First-principles data

B3 Mg2 (#12), constrained to the Mg<sub>2</sub>C<sub>3</sub> lattice by DFT (LDA) (remark: doubtful: a control may not isolate what it is meant to, or may not be quite as described) → density of states within about 0.2 eV of the Fermi level 0.225 states/eV per atom
Fe1 Ni1 (#51), constrained to the FePd lattice by DFT (r2SCAN) → density of states within about 0.2 eV of the Fermi level 0.698 states/eV per atom, mean Fermi velocity 3.618 10⁵ m/s, spin polarisation near the Fermi level -59.89 %, largest spin moment on one atom 3.192 μB; vs measured: unstrained Fe0.5Ni0.5 (alloy, Fm-3m): ordered moment = 2.54 μB (single crystal, for Fe, 300 K, disordered, neutron scattering)
Cd4 S1 Te3 (#221) by optB88-vdW → density of states within about 0.2 eV of the Fermi level 0.483 states/eV per atom, shear modulus (Hill average) 23.50 GPa, Young's modulus (Hill average) 61.35 GPa, elastic constant C11 96.48 GPa, elastic constant C12 30.42 GPa, elastic constant C44 18.67 GPa
MoB (I41/amd) by r²SCAN+rVV10 → density of states within about 0.2 eV of the Fermi level 0.311 states/eV per atom